Calculated properties

- YVOSe₂ (space group C2/m, no. 12), spin-paired calculation: BEEF-vdW (remark: doubtful: it includes the strain energy of another functional's geometry) energy difference E − E_FM (reference initialized as FM) 598.1 meV per V atom
- VCr7 (space group I4/mmm), at 6 GPa: r²SCAN c33 558.1 GPa, c44 104.7 GPa, polycrystalline Poisson's ratio ν (Hill average) 0.300, v_L (polycrystal) 7.865 km s⁻¹, polycrystalline transverse sound velocity 4.201 km s⁻¹, θ_D^el 623.1 K
- Mg₄PdAu₂ (space group R3̄m, no. 166): HSE06 calculated energy gap 0.00 eV
- LaAu4Al3 (space group P4/mmm): LDA (remark: doubtful: it includes the strain energy of another functional's geometry) ΔH_f -0.59 eV/atom
- Mg₃ZnSTe₃ (space group R3m, no. 160): r²SCAN electron effective mass m* 0.22 m0
- La2YScO6 (space group P-6m2), -2% uniaxial strain along [0001]: B3PW91 calculated smallest valence-to-conduction band gap at the same k-point 3.413 eV
- Ba₂La₂O₅ (space group P2₁/c, no. 14), (001) biaxial strain, ε = +1.5%: r²SCAN volume per atom 18.4 Å^3/atom
- MgHgSe₂ (space group C2/c, no. 15): r²SCAN (remark: doubtful: it relaxed to a cell whose proportions differ from the given one's by over 8%) volume per atom 26.3 Å^3/atom